Task: estimate the r2SCAN with HSE06 band edges result for C at the O position (C$_{\mathrm{O}}$) in rhombohedral yttrium oxide fluoride (remark: a charge may not be stable).
Answer: ZPL of the conduction-band-to-defect transition (initial charge state +2) 3.41 eV, structural relaxation energy after a defect of charge +2 captures an electron 1.35 eV, mean energy of the phonons coupled to electron capture by a center of charge +2 67 meV, lower bound on the HR factor for electron capture at charge +2 20.1, classical barrier for nonradiative electron capture in the +2 charge state 0.78 eV and emission linewidth at 300 K for electron capture by the +2 charge state 0.77 eV

Q: What does HSE06 give for W on Y's site in YAG (Y3Al5O12) (Ia-3d)?
A: The ZPL of the conduction-band-to-defect transition (initial charge state +2) is 3.32 eV, the structural relaxation energy after a defect of charge +2 captures an electron is 1.33 eV, the mean energy of the phonons coupled to electron capture by a center of charge +2 is 72 meV, the lower bound on the HR factor for electron capture at charge +2 is 18.4, the classical barrier for nonradiative electron capture in the +2 charge state is 0.74 eV and the luminescence peak if a centre of charge +2 captures an electron radiatively is 1.99 eV.

Q: What does r2SCAN with HSE06 band edges give for the Pt interstitial (Pt$_{\mathrm{i}}$) in baddeleyite (zirconium oxide) (remark: a lower state may be missing; an unsure finite-size correction)?
A: The ZPL of the conduction-band-to-defect transition (initial charge state +3) is 4.42 eV, the structural relaxation energy after a defect of charge +3 captures an electron is 0.72 eV, the mean energy of the phonons coupled to electron capture by a center of charge +3 is 71 meV, the lower bound on the HR factor for electron capture at charge +3 is 10.1, the classical barrier for nonradiative electron capture in the +3 charge state is 4.76 eV and the emission linewidth at 300 K for electron capture by the +3 charge state is 0.57 eV.

Q: What does DD-RSH-CAM give for Cr at the Pb position (Cr$_{\mathrm{Pb}}$) in tetragonal lead titanium oxide (remark: this method missed its lab check on levels)?
A: The ZPL of the conduction-band-to-defect transition (initial charge state +1) is 2.53 eV, the structural relaxation energy after a defect of charge +1 captures an electron is 2.28 eV, the mean energy of the phonons coupled to electron capture by a center of charge +1 is 56 meV and the classical barrier for nonradiative electron capture in the +1 charge state is 0.01 eV.

Task: estimate the HSE06 result for B at the Si position (B$_{\mathrm{Si}}$) in sinoite (disilicon dinitride oxide) (remark: a lower state may be missing; not checked against measurements).
Answer: ZPL of the conduction-band-to-defect transition (initial charge state 0) 5.54 eV, structural relaxation energy after a defect of charge 0 captures an electron 1.05 eV, mean energy of the phonons coupled to electron capture by a center of charge 0 103 meV, lower bound on the HR factor for electron capture at charge 0 10.2, classical barrier for nonradiative electron capture in the 0 charge state 4.81 eV and luminescence peak if a centre of charge 0 captures an electron radiatively 4.49 eV

Q: What does DD-RSH-CAM give for the P interstitial (P$_{\mathrm{i}}$) in ZnSe (zinc monoselenide) (remark: a lower state may be missing; a charge may not be stable; this method missed its lab check on levels)?
A: The zero-phonon line (ZPL) for hole capture at q = 0 is 1.73 eV, the structural relaxation energy after a defect of charge 0 captures a hole is 1.11 eV, the E$_{em}$ (radiative h⁺ capture, initial charge 0) is 0.61 eV and the emission linewidth at 300 K for hole capture by the 0 charge state is 0.57 eV.

Task: estimate the DD-RSH-CAM result for Y at the Zr position (Y$_{\mathrm{Zr}}$) in zircon (ZrSiO$_4$) (remark: a lower state may be missing; a charge may not be stable; this method missed its lab check on levels).
Answer: ZPL of the conduction-band-to-defect transition (initial charge state 0) 6.55 eV, structural relaxation energy after a defect of charge 0 captures an electron 1.44 eV, mean energy of the phonons coupled to electron capture by a center of charge 0 78 meV, lower bound on the HR factor for electron capture at charge 0 18.6, classical barrier for nonradiative electron capture in the 0 charge state 4.51 eV and luminescence peak if a centre of charge 0 captures an electron radiatively 5.10 eV

Q: What does HSE06 give for Ir at the B position (Ir$_{\mathrm{B}}$) in hexagonal boron nitride?
A: The zero-phonon line (ZPL) for hole capture at q = -1 is 3.80 eV, the structural relaxation energy after a defect of charge -1 captures a hole is 0.68 eV, the mean phonon energy ħω for hole capture at q = -1 is 97 meV, the lower-bound Huang-Rhys factor for capture of a hole by the defect with charge -1 is 7.1, the classical activation energy for non-radiative capture of a hole by the defect with charge -1 is 3.55 eV and the E$_{em}$ (radiative h⁺ capture, initial charge -1) is 3.11 eV.